{"formula": "Ru(0001) slab with an ordered (2×2) overlayer of O adatoms in threefold hcp positions (¼ monolayer)", "case": "surface Ru atom (bonded to O and 9 Ru, and to N of the adsorbate; 0.9 Å below the adsorbate-free surface's top heavy atom) beside intact adsorbed ZrCp(NMe2)3, coverage 0.99 per nm²", "xc": "r2SCAN+rVV10", "Ru-O bond distance [Å]": 2.11, "lower end of the Ru–Ru bond-length range [Å]": 2.55, "longest Ru–Ru bond length [Å]": 2.93, "ruthenium–nitrogen bond distance to the adsorbate [Å]": 2.22}